AlInB₂Sb₄ (Cm, #8), under biaxial strain of -2% in the (001) plane; GGA-PBEsol; lattice constant a 13.73 Å; lattice constant b 3.955 Å; lattice constant c 7.133 Å; density 5.640 g/cm³; mean distance to the nearest neighbour 2.382 Å; shortest distance from Sb to its first shell of neighbours 2.250 Å
In₇Au₄Sb (Amm2, #38), ε = +3% along [010], all other strain components zero; GGA-PBEsol; mean distance to the nearest neighbour 2.852 Å; shortest distance from Sb to its first shell of neighbours 2.866 Å; longest distance from Sb to its first shell of neighbours 2.904 Å
AgLi₂Cl₃ (C2/m, #12); SevenNet-0+D3(BJ) (machine-learned potential); lowest optical phonon at the zone centre (negative if imaginary) 50.74 cm⁻¹
AlGaZnSe₄ (I4̄, #82); r²SCAN; hole mass (harmonic mean over directions) 0.405 m_e